a 5-atom Cu cluster on bare GaN(10-10), unreacted with the surface / DFT (PBEsol) (remark: the same calculation in r2SCAN+rVV10 missed its lab check) / energy of the heaped or upright form less the flat-lying form 0.33 eV
6-atom Ti cluster on the bare ZrN(100) surface, unreacted adsorbed state / DFT (PBEsol) (remark: the same calculation in r2SCAN+rVV10 missed its lab check; the program warned about an electronic state; its magnetic state differs between methods) / energy of the heaped or upright form less the flat-lying form 0.69 eV
Ir ad-cluster of 5 atoms on Cu(100), unreacted adsorbed state / RPBE (remark: the same calculation in r2SCAN+rVV10 missed its lab check; a larger cell may hold a lower, longer shape) / energy of the heaped or upright form less the flat-lying form 0.42 eV
4-atom Co cluster on the bare MgO(100) surface, unreacted adsorbed state / r2SCAN+rVV10 (remark: this method missed its lab check; the flat form isn't level) / energy of the heaped or upright form less the flat-lying form -0.42 eV
Mo4 cluster adsorbed on clean alpha-MoO3(010), unreacted adsorbed state / DFT (PBEsol) (remark: the same calculation in r2SCAN+rVV10 missed its lab check; an atom lies within the surface; a larger cell may hold a lower, longer shape; the program warned about an electronic state; the flat form isn't level) / energy of the heaped or upright form less the flat-lying form -0.82 eV
a 5-atom Sb cluster on bare β-Mo2N(001), unreacted with the surface / DFT (PBEsol) (remark: the same calculation in r2SCAN+rVV10 missed its lab check; a much lower form may have been missed) / energy of the heaped or upright form less the flat-lying form 1.50 eV
Co ad-cluster of 4 atoms on Ag(111), unreacted adsorbed state / r2SCAN+rVV10 (remark: this method missed its lab check) / energy of the heaped or upright form less the flat-lying form 0.37 eV
Ag_6 on clean monoclinic HfO2(-111), unreacted adsorbed state / rev-vdW-DF2 (remark: the same calculation in r2SCAN+rVV10 missed its lab check; the flat form isn't level) / energy of the heaped or upright form less the flat-lying form -0.08 eV
Al_6 supported on hydroxylated α-Al2O3 (0001) with 15.3 bridging OH/nm², unreacted adsorbed state / DFT (PBEsol) (remark: the same calculation in r2SCAN+rVV10 missed its lab check; rests on an intact structure that is metastable against reacting with the surface; the flat form isn't level) / energy of the heaped or upright form less the flat-lying form -1.53 eV
a 3-atom Ag cluster on monolayer WS2, unreacted with the surface / DFT (PBEsol) (remark: the same calculation in r2SCAN+rVV10 missed its lab check) / energy of the heaped or upright form less the flat-lying form -0.35 eV
Ag_6 cluster on monolayer WSe2, unreacted adsorbed state / rev-vdW-DF2 (remark: the same calculation in r2SCAN+rVV10 missed its lab check; the flat form isn't level) / energy of the heaped or upright form less the flat-lying form -0.12 eV
Nb ad-cluster of 5 atoms on Ru(0001), unreacted adsorbed state / RPBE (remark: the same calculation in r2SCAN+rVV10 missed its lab check) / energy of the heaped or upright form less the flat-lying form 1.37 eV
Ni_3 cluster adsorbed on the α-cristobalite SiO2(101) surface at a coverage of 4.9 single silanols/nm², unreacted adsorbed state / r2SCAN+rVV10 (remark: this method missed its lab check; rests on an intact structure that is metastable against reacting with the surface; the flat form isn't level) / energy of the heaped or upright form less the flat-lying form 0.00 eV
Sn_3 on bare Si(100)-p(2×2) with tilted (buckled) dimers, unreacted adsorbed state / DFT (PBEsol) (remark: the same calculation in r2SCAN+rVV10 missed its lab check) / energy of the heaped or upright form less the flat-lying form 1.83 eV
graphene-supported Co_3 cluster, unreacted adsorbed state / DFT (PBEsol) (remark: the same calculation in r2SCAN+rVV10 missed its lab check) / energy of the heaped or upright form less the flat-lying form -0.62 eV
a 4-atom W cluster on bare β-Si3N4(0001), unreacted with the surface / DFT (PBEsol) (remark: the same calculation in r2SCAN+rVV10 missed its lab check; the surface is metastable, as it has a lower form; the flat form isn't level) / energy of the heaped or upright form less the flat-lying form -0.64 eV
W_3 cluster on monolayer MoS2, unreacted adsorbed state / rev-vdW-DF2 (remark: the same calculation in r2SCAN+rVV10 missed its lab check; rests on an intact structure that is metastable against reacting with the surface) / energy of the heaped or upright form less the flat-lying form -0.37 eV
Mo_3 on F-terminated TiN(111), F filling every site of the next N layer, unreacted adsorbed state / r2SCAN+rVV10 (remark: this method missed its lab check; rests on an intact structure that is metastable against reacting with the surface; an idealized termination) / energy of the heaped or upright form less the flat-lying form 0.02 eV
Ag ad-cluster of 5 atoms on Ir(111), unreacted adsorbed state / DFT (PBEsol) (remark: the same calculation in r2SCAN+rVV10 missed its lab check) / energy of the heaped or upright form less the flat-lying form 0.56 eV
6-atom Pd cluster on the bare AlN(10-10) surface, unreacted adsorbed state / r2SCAN+rVV10 (remark: this method missed its lab check; a larger cell may hold a lower, longer shape) / energy of the heaped or upright form less the flat-lying form 0.22 eV
Rh_4 cluster on bare TaN(100) with a distorted cubic structure of the substrate, unreacted adsorbed state / DFT (PBEsol) (remark: the same calculation in r2SCAN+rVV10 missed its lab check; a soft, vacancy-free slab, unlike the real crystal) / energy of the heaped or upright form less the flat-lying form 0.35 eV
supported Cu_6 cluster on 1L PtSe2 (1T polytype), unreacted adsorbed state / HSE06+D3(BJ)//r2SCAN+rVV10 (remark: the same calculation in r2SCAN+rVV10 missed its lab check) / energy of the heaped or upright form less the flat-lying form -0.01 eV
Rh_4/ZnO(10-10) (wurtzite, bare surface), unreacted adsorbed state / HSE06+D3(BJ)//r2SCAN+rVV10 (remark: the same calculation in r2SCAN+rVV10 missed its lab check; its magnetic state differs between methods; the flat form isn't level) / energy of the heaped or upright form less the flat-lying form -0.28 eV
Bi ad-cluster of 6 atoms on Ta(110), unreacted adsorbed state / DFT (PBEsol) (remark: the same calculation in r2SCAN+rVV10 missed its lab check; a larger cell may hold a lower, longer shape) / energy of the heaped or upright form less the flat-lying form 4.88 eV